First-principles data

Crystal  Space group  Method  Result
B1 Bi1 Se4 Sr1  C2/m  r2SCAN+rVV10  field gradient Vzz (Sr) -2.14 ×10²¹ V/m²; field gradient's asymmetry (Sr) 0.68; quadrupole coupling size (Sr) 15.8 MHz; highest NQR line (Sr) 2.52 MHz; field gradient Vzz (Bi) -39.2 ×10²¹ V/m²; field gradient's asymmetry (Bi) 0.51
Li3YAc2Se6  C2/m  r2SCAN+rVV10  field gradient Vzz (Y) -1.62 ×10²¹ V/m²; field gradient's asymmetry (Y) 0.75; field gradient Vzz (Ac) -11.6 ×10²¹ V/m²; field gradient's asymmetry (Ac) 0.67
SrIn2S4  Cmcm  r²SCAN  field gradient Vzz (Sr) 4.33 ×10²¹ V/m²; field gradient's asymmetry (Sr) 0.41; quadrupole coupling size (Sr) 31.9 MHz; highest NQR line (Sr) 5.25 MHz; field gradient Vzz (In) -13.4 ×10²¹ V/m²; field gradient's asymmetry (In) 0.13
B2 Co2 Nb1  P21/m  r²SCAN  field gradient Vzz (Nb) 3.62 ×10²¹ V/m²; field gradient's asymmetry (Nb) 0.03; quadrupole coupling size (Nb) 28.0 MHz; highest NQR line (Nb) 4.66 MHz
Tl2SnF4  P21/m  r²SCAN  field gradient Vzz (Sn) -24.1 ×10²¹ V/m²; field gradient's asymmetry (Sn) 0.37
Ag1 La1 Si3 Sr1  Fmmm  r²SCAN  field gradient Vzz (Sr) 0.21 ×10²¹ V/m²; field gradient's asymmetry (Sr) 0.78; quadrupole coupling size (Sr) 1.52 MHz; highest NQR line (Sr) 0.240 MHz; field gradient Vzz (La) 1.19 ×10²¹ V/m²; field gradient's asymmetry (La) 0.39
CsPbBeCl5  C2/c  r2SCAN+rVV10  field gradient Vzz (Cs) -8.94 ×10²¹ V/m²; field gradient's asymmetry (Cs) 0.75; quadrupole coupling size (Cs) 0.741 MHz; highest NQR line (Cs) 0.149 MHz; field gradient Vzz (Pb) -27.0 ×10²¹ V/m²; field gradient's asymmetry (Pb) 0.42
Sr4BiI5  C2/m  r2SCAN+rVV10  field gradient Vzz (Bi) 4.21 ×10²¹ V/m²; field gradient's asymmetry (Bi) 0.89; quadrupole coupling size (Bi) 43.0 MHz; highest NQR line (Bi) 6.68 MHz
Hf1 Pd9 Sb2  P4/mmm  r²SCAN  field gradient Vzz (Hf) 2.66 ×10²¹ V/m²; field gradient's asymmetry (Hf) 0.00; quadrupole coupling size (Hf) 217 MHz; highest NQR line (Hf) 46.5 MHz; field gradient Vzz (Sb) 3.35 ×10²¹ V/m²; field gradient's asymmetry (Sb) 0.00
Ge1 Mn2 O6 Zn1  R3  r2SCAN+U  field gradient Vzz (Zn) 4.68 ×10²¹ V/m²; field gradient's asymmetry (Zn) 0.00; quadrupole coupling size (Zn) 13.8 MHz; highest NQR line (Zn) 4.14 MHz; field gradient Vzz (Ge) 1.73 ×10²¹ V/m²; field gradient's asymmetry (Ge) 0.00
Nb1 Si4 W1  C2/m  r²SCAN  field gradient Vzz (Nb) 4.25 ×10²¹ V/m²; field gradient's asymmetry (Nb) 0.90; quadrupole coupling size (Nb) 32.9 MHz; highest NQR line (Nb) 5.10 MHz; field gradient Vzz (W) 9.31 ×10²¹ V/m²; field gradient's asymmetry (W) 0.93
C9H8BrN3O  P-1  r2SCAN+rVV10  field gradient Vzz (O) -18.1 ×10²¹ V/m²; field gradient's asymmetry (O) 0.27; quadrupole coupling size (O) 11.2 MHz; highest NQR line (O) 3.32 MHz; field gradient Vzz (Br) 73.9 ×10²¹ V/m²; field gradient's asymmetry (Br) 0.11